DFT results

According to r2SCAN+rVV10, orthorhombic Sn₄S₃Se in Amm2 (P = 3 GPa) has a unit-cell parameter a of 8.083 Å, a cell parameter along the b axis of 4.055 Å, a cell length c of 11.25 Å, a calculated density of 5.853 g cm⁻³, a nearest-neighbor distance averaged over all atoms of 2.601 Å and a minimum first-shell distance around Se of 2.691 Å.
According to SCAN+rVV10, SrMnSb2 in P4/nmm (-0.75% biaxial strain in the (001) plane) has a magnetic moment of 0.0 Bohr magnetons per atom.
According to rev-vdW-DF2, trigonal Nb₂MoSe₄Te₂ in P3m1 has a DOS near EF (about ±0.2 eV) of 0.835 states/eV per atom.
According to MS0, orthorhombic HfO₃ in Cmcm (biaxially strained by +1% in the (010) plane, cell otherwise fixed) has a calculated direct band gap of 4.323 eV.